Calculated properties

Task: estimate the SevenNet-l3i5+D3(BJ) (machine-learned potential) result for rhombohedral MgCa3LiB3N6 (space group R-3m, rhombohedral).
Answer: atomic volume 11.6 Å^3/atom